First-principles data

| Crystal | Space group | Method | Result |
|---|---|---|---|
| trigonal ordered Mg0.8Cd0.2Se | P3m1 | the study of doping limits (r2SCAN+rVV10, against HSE06's band edges) | n-type doping limit below the conduction-band bottom -0.11 eV |
| LiBaBS3 | P21/c | the study of doping limits (r2SCAN, against HSE06's band edges) | n-type doping limit below the conduction-band bottom 0.76 eV; p-type doping limit above the valence-band top 0.22 eV; higher doping limit 0.76 eV |
| tetragonal Cu4ZrS4 | I-42m | the study of doping limits (r2SCAN+rVV10, against HSE06's band edges) | n-type doping limit below the conduction-band bottom 1.36 eV; p-type doping limit above the valence-band top 0.78 eV |
| zinc-blende BeSe | F-43m | the study of doping limits (r2SCAN, against HSE06's band edges) | n-type doping limit below the conduction-band bottom 0.39 eV; p-type doping limit above the valence-band top -0.69 eV |
| Sr3CaO4 | Cmmm | the study of doping limits (r2SCAN, against HSE06's band edges) | n-type doping limit below the conduction-band bottom 0.077 eV; p-type doping limit above the valence-band top 0.18 eV |
| orthorhombic GeO | P212121 | the study of doping limits (r2SCAN, against HSE06's band edges) | n-type doping limit below the conduction-band bottom 0.25 eV |
| Ag2MoO4 | Fd-3m | the study of doping limits (r2SCAN, against HSE06's band edges) | n-type doping limit below the conduction-band bottom 1.63 eV |
| Ag2MgSiTe4 | I-42m | the study of doping limits (r2SCAN, against HSE06's band edges) | n-type doping limit below the conduction-band bottom 0.891 eV; p-type doping limit above the valence-band top 0.05 eV |
| tetragonal Mg2CdZnSe4 | I-42m | the study of doping limits (r2SCAN+rVV10, against HSE06's band edges) | n-type doping limit below the conduction-band bottom -0.26 eV; p-type doping limit above the valence-band top 0.11 eV |
| Se4N4 | C2/c | the study of doping limits (r2SCAN+rVV10, against HSE06's band edges) | n-type doping limit below the conduction-band bottom 1.06 eV; p-type doping limit above the valence-band top 3.00 eV; higher doping limit 3.00 eV |
| CaCd3Se4 | P-43m | the study of doping limits (r2SCAN+rVV10, against HSE06's band edges) | n-type doping limit below the conduction-band bottom -0.30 eV; p-type doping limit above the valence-band top 0.32 eV; lower doping limit -0.30 eV |
| tetragonal SmVO4 | I41/amd | the study of doping limits (r2SCAN, against HSE06's band edges) | n-type doping limit below the conduction-band bottom -1.08 eV |
| SrP3 | C2/m | the study of doping limits (r2SCAN, against HSE06's band edges) | n-type doping limit below the conduction-band bottom -0.308 eV; p-type doping limit above the valence-band top -0.41 eV |
| triclinic KSbSe2 | P-1 | the study of doping limits (r2SCAN+rVV10, against HSE06's band edges) | n-type doping limit below the conduction-band bottom 0.32 eV; p-type doping limit above the valence-band top 0.55 eV; lower doping limit 0.32 eV |
| orthorhombic KEr2CuSe4 | Cmcm | the study of doping limits (r2SCAN, against HSE06's band edges) | n-type doping limit below the conduction-band bottom 0.52 eV; p-type doping limit above the valence-band top -0.32 eV |
| monoclinic Ag2HgSnTe2S2 | C2 | the study of doping limits (r2SCAN+rVV10, against HSE06's band edges) | n-type doping limit below the conduction-band bottom -0.08 eV; p-type doping limit above the valence-band top 0.20 eV |